{"formula": "PPtS", "sg": "Pbcn", "xc": "r2SCAN+rVV10 shifted to the HSE06 gap", "calculated absorption onset energy minus bandgap [eV]": 0.21, "photon energy hν at the 10 per micron onset of direct absorption [eV]": 2.92, "α_dir(589 nm) [per μm]": 0.00, "ideal solar cell efficiency η (thickness L = 0.5 μm, direct absorption) [%]": 8.2}
{"formula": "Cs3Ag3Sb2", "sg": "R-3m", "xc": "r2SCAN+rVV10 shifted to the HSE06 gap", "calculated absorption onset energy minus bandgap [eV]": 0.22, "photon energy hν at the 10 per micron onset of direct absorption [eV]": 2.34, "α_dir(589 nm) [per μm]": 2.1, "ideal solar cell efficiency η (thickness L = 0.5 μm, direct absorption) [%]": 19.3}
{"formula": "Ag2CeRb2Te4", "sg": "C2/m", "xc": "r2SCAN+rVV10 shifted to the HSE06 gap", "calculated absorption onset energy minus bandgap [eV]": 0.34, "photon energy hν at the 10 per micron onset of direct absorption [eV]": 1.60, "α_dir(589 nm) [per μm]": 27, "ideal solar cell efficiency η (thickness L = 0.5 μm, direct absorption) [%]": 16.1}
{"formula": "C2NiSr", "sg": "Amm2", "xc": "r2SCAN shifted to the HSE06 gap", "calculated absorption onset energy minus bandgap [eV]": 0.61, "photon energy hν at the 10 per micron onset of direct absorption [eV]": 1.96, "α_dir(589 nm) [per μm]": 25, "ideal solar cell efficiency η (thickness L = 0.5 μm, direct absorption) [%]": 12.9}
{"formula": "AuI3", "sg": "P-1", "xc": "r2SCAN+rVV10 shifted to the HSE06 gap", "calculated absorption onset energy minus bandgap [eV]": 0.33, "photon energy hν at the 10 per micron onset of direct absorption [eV]": 1.07, "ideal solar cell efficiency η (thickness L = 0.5 μm, direct absorption) [%]": 18.0}
{"formula": "Rb2PbHgO4", "sg": "C2", "xc": "r2SCAN shifted to the HSE06 gap", "calculated absorption onset energy minus bandgap [eV]": 0.43, "photon energy hν at the 10 per micron onset of direct absorption [eV]": 3.34, "α_dir(589 nm) [per μm]": 0.00, "ideal solar cell efficiency η (thickness L = 0.5 μm, direct absorption) [%]": 5.5}
{"formula": "HgKO8Ru2", "sg": "P-1", "xc": "r2SCAN shifted to the HSE06 gap", "calculated absorption onset energy minus bandgap [eV]": 0.25, "photon energy hν at the 10 per micron onset of direct absorption [eV]": 0.78, "α_dir(589 nm) [per μm]": 14, "ideal solar cell efficiency η (thickness L = 0.5 μm, direct absorption) [%]": 7.6}
{"formula": "rhombohedral double perovskite CrO6OsSr2", "xc": "r2SCAN+U shifted to the HSE06 gap", "calculated absorption onset energy minus bandgap [eV]": 0.95, "photon energy hν at the 10 per micron onset of direct absorption [eV]": 3.40, "α_dir(589 nm) [per μm]": 0.00, "ideal solar cell efficiency η (thickness L = 0.5 μm, direct absorption) [%]": 2.3}
{"formula": "Pm3Rb3S8Zr", "sg": "R-3m", "xc": "r2SCAN+rVV10 shifted to the HSE06 gap", "remark": "4f levels left out", "calculated absorption onset energy minus bandgap [eV]": 0.40, "photon energy hν at the 10 per micron onset of direct absorption [eV]": 3.47, "α_dir(589 nm) [per μm]": 0.00, "ideal solar cell efficiency η (thickness L = 0.5 μm, direct absorption) [%]": 3.5}
{"formula": "Ag2O", "sg": "Cmcm", "xc": "r2SCAN shifted to the HSE06 gap", "calculated absorption onset energy minus bandgap [eV]": 1.15, "photon energy hν at the 10 per micron onset of direct absorption [eV]": 2.37, "α_dir(589 nm) [per μm]": 2.9, "ideal solar cell efficiency η (thickness L = 0.5 μm, direct absorption) [%]": 7.1}
{"formula": "CdCl8Co2K", "sg": "P-1", "xc": "r2SCAN+U+rVV10 shifted to the HSE06 gap", "calculated absorption onset energy minus bandgap [eV]": 0.08, "photon energy hν at the 10 per micron onset of direct absorption [eV]": 0.43, "α_dir(589 nm) [per μm]": 1.4, "ideal solar cell efficiency η (thickness L = 0.5 μm, direct absorption) [%]": 6.5}
{"formula": "KTl3V2Cl9", "sg": "C2/m", "xc": "r2SCAN+U+rVV10 shifted to the HSE06 gap", "calculated absorption onset energy minus bandgap [eV]": 0.03, "photon energy hν at the 10 per micron onset of direct absorption [eV]": 0.39, "α_dir(589 nm) [per μm]": 0.00, "ideal solar cell efficiency η (thickness L = 0.5 μm, direct absorption) [%]": 1.1}